First-principles data

Crystal  Symmetry  Case  Theory  Remark  Result
Zr5Sn3Si  P63/mcm  neutral Sn-on-Si antisite, 36-atom cell  r²SCAN+SOC  -  density of states within about 0.4 eV of the Fermi energy 0.544 states/eV per atom
WN2  No. 227  vanadium on the W site, 12.5% V  r²SCAN  -  cell parameter a 8.469 angstrom; mean dopant-site bond length (CN = 4) 1.787 angstrom; relative change in volume per atom -1.207 %
HgGePAs  No. 9  -  LDA  -  computed energy gap 0.0 eV
Sc2CuGa2  P4/mbm  -  r²SCAN  -  density of states within about 0.2 eV of the Fermi energy 0.596 states/eV per atom
Li2PdI6  No. 162  -  rev-vdW-DF2  -  volume 33 A^3/atom
ZrCu2Sn  No. 194  -  MACE-MPA-0 (machine-learned potential)  -  volume 17 A^3/atom
ScAuIn5  No. 123  Hg_In defect (11-fold site), 1 in 20  HSE12s  -  density of states within about 0.4 eV of the Fermi energy 0.369 states/eV per atom
LiCdInSe3  No. 8  -  rMS-RPBEl  -  average electron effective mass 0.18 m_0
K2Mg2AsBi  No. 99  -  PBEsol  -  average electron effective mass 0.09 m_0
ZrRh3Ge2  No. 194  -  r²SCAN  -  E_f -0.8 eV/atom
Sn5Se6(0 1 0) surface  No. 12  6.1 Å film  PBEsol  -  vacuum work function 4.7 eV
Pb3S2Se  No. 71  -  LAK  doubtful: it includes the strain energy of another functional's geometry  E_f -0.7 eV/atom
In2PSb  Cm  (010) surface, 6.6 Å film  HSE06  -  electron affinity χ 4.3 eV
HfTi3Bi2P2  No. 156  -  BEEF-vdW  doubtful: it includes the strain energy of another functional's geometry  E_f -0.7 eV/atom
Mg3Au4Sn  No. 229  Sb_Sn defect, 1 in 4  r²SCAN+SOC  -  density of states within about 0.4 eV of the Fermi energy 0.273 states/eV per atom
Ta2Nb2Ru  I4/mmm  -  SevenNet-l3i5 (machine-learned potential)  -  lowest Γ-point phonon frequency excluding acoustic modes (imaginary reported as negative) 64.51 cm^-1
RhAuCu14  No. 38  V_Cu^× defect (site 7 of 7), 48-atom cell, from the pure elements  HSE06  doubtful: it includes the strain energy of another functional's geometry  E_f 1.0 eV
LaPtPdIn(11-20) surface  No. 187  6.9 Å film  optB88-vdW  -  vacuum work function 3.7 eV
La4Ir3Cu  Pmm2  neutral La vacancy (next to 4 Cu and 3 Ir), 32-atom cell  HSE06  -  density of states within about 0.4 eV of the Fermi energy 0.420 states/eV per atom
SrAgCu2Sb2(10-10) surface  No. 164  3.8 Å film  HISS  -  computed energy gap 0.0 eV
RhGaO4(1 0 0) surface  No. 109  9.5 Å film  OFR2  -  vacuum work function 6.8 eV
Sc2ZrAl6  No. 191  Ti_Zr defect, 1 in 6  r²SCAN+SOC  -  ΔE_sub 0.6 eV
K2BF6(0 1 0) surface  No. 8  7.8 Å film  PBEsol  -  specific surface energy 0.2 J/m^2
Sn2GeSi  No. 186  Bi_Sn defect (next to 1 Ge and 3 Sn), 1 in 16  v2-sregTM  -  density of states within about 0.4 eV of the Fermi energy 0.262 states/eV per atom
La3Pt2Si4(1 1 0) surface  No. 12  7.8 Å film  OFR2  -  vacuum work function 3.4 eV
LaHfAu2Ga2  No. 38  V_Au^× defect, 24-atom cell  r²SCAN+SOC  doubtful: the average over energy may be far from the value at the Fermi level itself, and can even change the other way  density of states within about 0.4 eV of the Fermi energy 0.611 states/eV per atom
InGa2AsSb2(0 1 0) surface  No. 8  6.5 Å film  HSEsol  -  electron affinity χ 4.4 eV
TiPt3S3Te5  No. 8  -  rev-vdW-DF2  -  density of states within about 0.4 eV of the Fermi energy 0.312 states/eV per atom
Cs2SeF2Cl4  No. 139  Al_Se defect, 1 in 4  r²SCAN  doubtful: the moment doesn't fit the electron count, so bands are partly filled on this k-mesh  net spin magnetic moment per cell 0.758 Bohr magnetons; maximum atom-resolved spin moment 0.064 Bohr magnetons
2H-WS2  P63/mmc  Zr substituting for W, 1 in 8  r²SCAN+rVV10  -  ΔE_sub -0.7 eV
FeAsSe  P21/c  (100) surface, 10.7 Å film  HSE06  -  electron affinity χ 4.4 eV
Fe3Al2B2(1 1 0) surface  No. 65  8.5 Å film  optB88-vdW  -  net magnetic moment μ 0.5 μB per atom